formula; space group; functional; density of states within about 0.2 eV of the Fermi level [states/eV per atom]; mean Fermi velocity [10⁵ m/s]
TaNbN2; P4/mmm; revTPSS; 0.405; 8.532